NbW2VS8 (space group #25)
functional: optB88-vdW
remark: doubtful: it includes the strain energy of another functional's geometry
formation energy per atom: -1.2 eV per atom

SnGe2SiO8 (space group #47)
functional: rigid-ion Morse (force field)
shear modulus (VRH average): 134.8 GPa
Hill Young's modulus E_H: 346.4 GPa

Li3Bi (space group P63/mmc), -2.4% uniaxial strain along [0001], other dimensions held
functional: PBE
remark: without LO-TO splitting
highest phonon wavenumber at q = 0 (without LO–TO splitting): 424 cm-1

Pd9PtFe2 (space group #123)
functional: EAM (force field)
elastic stiffness coefficient c44: 85.68 GPa
ν_VRH: 0.364
longitudinal acoustic velocity (polycrystalline average): 4.765 km s⁻¹
transverse acoustic velocity v_T in polycrystalline form: 2.202 km s⁻¹
Debye characteristic temperature from elastic data: 304.8 K